Calculated properties

Within LDA, an Y-on-Ti substitution in Ti₂Ag (space group I4/mmm) (1 in every 18 substituted) is found to have a N(E) within ~0.4 eV of EF of 0.811 states/eV per atom.
SrNiAl2 (space group R-3m) was studied in HISS, where its N(E) within ~0.4 eV of EF equals 0.532 states/eV per atom.